First-principles data

1. tetragonal La₂Ru₄Al₃InB₂ (#107): OFR2 mean atomic volume 17.0 Å³/atom
2. Zr4NiGa (P4/mcc): DFT-PBEsol mean atomic volume 18.8 Å³/atom